TiRuSr2O6 (No. 123), (001) biaxial strain, ε = +1.6% by DFT-PBEsol -> computed band gap Eg 0.00 eV
SnTiF8, 2D sheet, biaxial in-plane strain ε = -2% by HSEsol -> ionization potential (IP) 12.48 eV
Cr3Nb2N5 (R-3m), at 3 GPa by MACE-MPA-0 (machine-learned potential) -> mean atomic volume 9.4 Å^3/atom
ZnCdSn4O6 (Cm), +1.5% biaxial strain in the (010) plane by PBEsol+D3 -> computed band gap Eg 0.93 eV
WMo4 (I4/mmm) by DFT (LDA) (remark: doubtful: it includes the strain energy of another functional's geometry) -> heat of formation 0.39 eV atom⁻¹
Ga3AsSb2 (Cm), Cm order by PET-MAD-S 1.6 (machine-learned potential) -> configurational energy (Imm2 ordering taken as zero) 0.000 meV/atom
In2GaSbAs2 (No. 119) by PBE+D3(BJ) -> mean atomic volume 28.6 Å^3/atom
Al2In (No. 139), at 4 GPa by DFT-PBEsol -> frequency of the lowest Γ-point optical mode (negative values denote imaginary frequencies) 70.34 cm-1
Zn3Cs2N2S (No. 191) by mBJ -> computed lowest direct band-gap energy E_dir 1.803 eV
AlCdTi4C2 (No. 187), ε_biax = +1.6% in the (10-10) plane, all other strains zero by DFT-PBEsol -> average nearest-neighbour interatomic distance 2.317 Å, shortest center-to-vertex distance in the Cd coordination polyhedron 3.062 Å, longest center-to-vertex distance in the Cd coordination polyhedron 3.099 Å
Ru3Ta (No. 221), +1% uniaxial deformation along [110] by DFT-PBEsol -> DOS within ~0.2 eV of EF 1.105 states/eV per atom, ⟨vF⟩ 4.843 10⁵ m/s
CoFeMn2 (No. 25) by DFT (LDA) (remark: doubtful) -> DOS within ~0.2 eV of EF 1.158 states/eV per atom, ⟨vF⟩ 2.736 10⁵ m/s